Computed values

At the r²SCAN level, RhWO5 (Pmma) shows a D(E) averaged from about 0.4 eV below to about 0.4 eV above EF of 0.257 states/eV per atom, a near-EF spin polarization of 14.21 % and a largest on-site spin moment of 0.359 μB.

According to rVV10, tetragonal Ag2CuSn (P4/mmm) has a D(E) averaged from about 0.4 eV below to about 0.4 eV above EF of 0.313 states/eV per atom.

According to BEEF-vdW, tetragonal Sc4CS3 (I4/mmm) has a D(E) averaged from about 0.4 eV below to about 0.4 eV above EF of 0.371 states/eV per atom.

According to MS0, trigonal Zr2Ge (P31m) has a D(E) averaged from about 0.4 eV below to about 0.4 eV above EF of 0.729 states/eV per atom.

At the HSE12s level, orthorhombic Sr2Au3Bi (Fmmm) shows a D(E) averaged from about 0.4 eV below to about 0.4 eV above EF of 0.252 states/eV per atom.

At the PBEsol level, the neutral Ge vacancy in orthorhombic TiIrGe (Pnma) (periodic cell with 24 atoms) shows a D(E) averaged from about 0.4 eV below to about 0.4 eV above EF of 0.635 states/eV per atom.

According to PBEsol, monoclinic Pt5Ni7 (C2/m) has a D(E) averaged from about 0.4 eV below to about 0.4 eV above EF of 1.485 states/eV per atom, a near-EF spin polarization of -46.20 % and a largest on-site spin moment of 0.791 μB.

According to optPBE-vdW, a neutral Zr-on-Mg antisite defect (site 1 of 2) in rhombohedral Mg4ZrNb3N8 (R-3m) (periodic cell with 32 atoms) has a D(E) averaged from about 0.4 eV below to about 0.4 eV above EF of 0.339 states/eV per atom.

At the LDA level, hexagonal Ti6AlAs2 (P-62m) shows a D(E) averaged from about 0.4 eV below to about 0.4 eV above EF of 0.665 states/eV per atom.

According to HSE06, monoclinic Sr3Au2Sn2Pb2 (Cm) has a D(E) averaged from about 0.4 eV below to about 0.4 eV above EF of 0.327 states/eV per atom and a formation energy referenced to the C2/m phases of Sr3Au2Sn4 and Sr3Au2Pb4 of 1.586 meV atom⁻¹.

According to PBEsol, a vanadium atom occupying a Mo lattice site in rhombohedral Ta3W3Mo (R3m) (1 out of 4) has a D(E) averaged from about 0.4 eV below to about 0.4 eV above EF of 0.632 states/eV per atom.

At the PBEsol level, a Pb atom occupying an In lattice site in orthorhombic Pd3Cu3In2 (Pmmm) (1 out of 8) shows a D(E) averaged from about 0.4 eV below to about 0.4 eV above EF of 0.332 states/eV per atom.

At the r²SCAN level, rhombohedral Al4Hf2NbC6 (R-3m) shows a D(E) averaged from about 0.4 eV below to about 0.4 eV above EF of 0.174 states/eV per atom.

At the HSE06 level, the neutral Sn vacancy (site 1 of 6) in monoclinic Sn3SiGe4 (Cm) (periodic cell with 48 atoms) (remark: doubtful: a label or description may not fit the structure that was computed) shows a D(E) averaged from about 0.4 eV below to about 0.4 eV above EF of 0.111 states/eV per atom.

At the PBEsol level, monoclinic KEuSiS4 (P21/m) shows a D(E) averaged from about 0.4 eV below to about 0.4 eV above EF of 1.195 states/eV per atom, a near-EF spin polarization of 88.55 % and a largest on-site spin moment of 6.471 μB.

At the HSE06 level, orthorhombic IrCo4Al5 (Cmmm) shows a D(E) averaged from about 0.4 eV below to about 0.4 eV above EF of 0.238 states/eV per atom.